1. MnFe3Sn2F12 (space group C2): hybrid DFT (HSE06) net spin moment 0.9 μ_B/atom
2. CsRbCdNiF6 (space group F-43m): hybrid DFT (HSE06) (remark: not the ground state) net spin moment 0.2 μ_B/atom
3. VIrAl2 (110) surface (space group Fm-3m), 8.5 Å slab: DFT-PBEsol net spin moment 0.6 μ_B/atom
4. Mn2Ti3O8 (space group C2/m): hybrid DFT (HSE06) (remark: not the ground state) net spin moment 0.8 μ_B/atom